First-principles data

crystal  symmetry  case  method  remark  result
bare Cu(111)  -  C atom (bonded to 3 H and C) of intact adsorbed Si(nPr)(OMe)3, coverage 0.67 per nm²  r²SCAN ΔSCF on r²SCAN+rVV10 geometries  not checked against measurements  initial-state part of the C 1s shift (relative to C bonded to 3 H and C in gaseous Si(nPr)(OMe)3, after adding the adsorbate-free surface's work function) 0.94 eV
H-passivated GaN(0001), except at the reaction site  -  reaction GaCH3(g) + NH2* → NH(GaH(CH3))* (insertion in a surface bond) at a surface Ga atom, H on three top atoms in four, a neighbouring Ga bears H, 1.05 nm² cell  transition-state theory on RPBE//r²SCAN+rVV10  not checked against measurements; a higher saddle may lie on the way; the surface rearranged as it relaxed  log10 of the reaction rate per free site in s⁻¹ from the gas at 1 Torr and 900 °C 0.5; log10 of the reaction rate per free site in s⁻¹ from the gas at 1 Torr and 1100 °C 0.8; lg(k/s⁻¹), adsorbed state → TS, at 700 °C 1.3; lg(k/s⁻¹), adsorbed state → TS, at 900 °C 3.3; lg(k/s⁻¹), adsorbed state → TS, at 1100 °C 4.7
low-density amorphous InGaZnO4 (mass density 5.24 g/cm³) containing an H_i defect  -  168-atom sample no. 2  HISS  a learned potential made the glass; the activation energy is too high, to judge by measurements  percolation threshold energy for long-range hopping above the most stable site, charge state +1 1.22 eV
InP (indium(III) phosphide)  F-43m  As solute atom at an P lattice site, coherent TB on (111),, a rotation twin, charge 0  HSE06 on r²SCAN geometries (VASP)  not checked against measurements  ΔE_seg (site adjacent to the fault plane, nearest position, negative = segregation favored) 0.000 eV